Calculated properties

[r²SCAN] Ga₂CuNi₃Ta₂ in Pn-3m: volume per atom = 13.2 Å3/atom
[r²SCAN+rVV10] Bi2MnSnS6 in Pmn21: volume per atom = 23.0 Å3/atom
[r²SCAN] In₂O in Pbcm: volume per atom = 22.3 Å3/atom
[r²SCAN] Tc₄Sr₃O₁₂ in Im-3m: volume per atom = 12.5 Å3/atom
[r²SCAN+rVV10] MoBiO₃ in R3c: volume per atom = 12.9 Å3/atom
[HSE] Na4Li2Co2O5 in P42/mnm: volume per atom = 13.5 Å3/atom
[r²SCAN] Ca3NbO5 in P21/c: volume per atom = 13.1 Å3/atom
[r²SCAN] MnCuRbSe₂ in I-4m2: volume per atom = 24.0 Å3/atom